{"compound": "In4P3Sb", "space_group": "I-42m, no. 121", "method": "GGA-PBEsol", "elastic Debye temperature [K]": 260.6}
{"compound": "TlZnInCl6", "space_group": "P312, no. 149", "method": "GGA-PBEsol", "elastic Debye temperature [K]": 160.9}
{"compound": "NaIn2GaI4", "space_group": "P2/m, no. 10", "method": "GGA-PBEsol", "elastic Debye temperature [K]": 130.1}
{"compound": "Pd2PtSn", "space_group": "P4/mmm, no. 123", "method": "rVV10", "elastic Debye temperature [K]": 273.7}
{"compound": "YSc3O8", "space_group": "Cm", "method": "GGA-PBEsol", "elastic Debye temperature [K]": 636.4}
{"compound": "Zn6SSeTe4", "space_group": "P3m1, no. 156", "method": "GGA-PBEsol", "elastic Debye temperature [K]": 240.0}
{"compound": "In3Si2Bi2", "space_group": "C2/m, no. 12", "method": "GGA-PBEsol", "elastic Debye temperature [K]": 131.8}
{"compound": "CdBe4Te5", "space_group": "I-4m2, no. 119", "method": "GGA-PBEsol", "elastic Debye temperature [K]": 276.6}